Calculations on gaseous PtCpMe3⁺ (doublet, cation of: (cyclopentadienyl)trimethylplatinum) with ωB97X-D3(BJ) yield a zero-point energy of 5.338 eV.
Calculations on gaseous SiMe3(hfac)⁻ (doublet, anion of: (hexafluoroacetylacetonato)trimethylsilane) with ωB97X-D3(BJ) yield a zero-point energy of 4.805 eV.
Calculations on gaseous WHEt5 (name: pentaethylhydridotungsten) with ωB97X-D3(BJ) yield a zero-point energy of 9.181 eV.
Calculations on gaseous Rh(iPr-amd)(C2H4) (name: (N,N'-diisopropylacetamidinato)(ethylene)rhodium) with ωB97X-D3(BJ) yield a zero-point energy of 8.167 eV.